Calculated properties

formula	method	remark	result
BaMg₂P₂(0001) (P3̄m1) on a Ca₄As₂O(001) (I4/mmm) substrate, coincidence cell 2	r2SCAN+rVV10 with HSE06 band edges	-	valence offset (film less substrate) -0.252 eV; conduction offset (film less substrate) -0.355 eV
palladium(111) (Fm3̄m) deposited on indium monoselenide (0001) (P6̄m2)	r2SCAN+rVV10 with HSE06 band edges	this method failed a lab check: a barrier's change between two metals on one substrate	electron barrier 0.186 eV; hole barrier 0.916 eV
film of scandium phosphate (110) (I4₁/amd) on tin dioxide (101) (P4₂/mnm)	r2SCAN+rVV10	-	work of separation 1.28 J/m²; shortest distance across 2.02 Å; interface dipole -0.0233 eV
film of cesium(110) (Im3̄m) on dihafnium silicide (211) (I4/mcm)	r2SCAN+rVV10	-	work of separation 0.783 J/m²; shortest distance across 3.62 Å; contact potential -2.14 eV
film of SmRh(100) (Pm3̄m) on dimolybdenum boride (001) (I4/mcm)	r2SCAN+rVV10	-	work of separation 4.69 J/m²; shortest distance across 2.32 Å; contact potential -0.896 eV
Fm-3m Rh(100) on Pm-3m KMnF3(100)	r2SCAN+rVV10	-	shortest distance across 2.47 Å; interface dipole 1.00 eV
2D heterostructure Bi₂Te₂Se/indium monoselenide	HSE06 with r2SCAN's spin-orbit shift	-	calculated lower sheet's gap 2.39 eV
I4/mmm Mn3Ga(001) on Fd-3m LaMg2(100)	r2SCAN+rVV10	-	work of separation 2.15 J/m²; shortest distance across 2.65 Å; contact potential 1.24 eV
film of strontium germanate (100) (C2/c) on barium ditelluride (101) (I4/mcm), coincidence cell 2	r2SCAN+rVV10	-	work of separation 0.988 J/m²; shortest distance across 2.59 Å; interface dipole -0.909 eV
film of titanium disilicide (111) (Fddd) on Bi₂Se₃O₁₀(110) (C2/c)	r2SCAN+rVV10	-	shortest distance across 1.63 Å; interface dipole -0.0537 eV
film of tungsten diselenide (0001) (P6₃/mmc) on tin diselenide (0001) (P3̄m1)	r2SCAN+rVV10	-	work of separation 0.272 J/m²; shortest distance across 3.59 Å; interface dipole -0.348 eV
niobium diselenide/single-layer tungsten disulfide	r2SCAN+rVV10	-	unrelaxed work of separation 0.305 J/m²; spacing 3.37 Å; work function of the contact 5.79 eV; change of vacuum level on adding the sheet -0.223 eV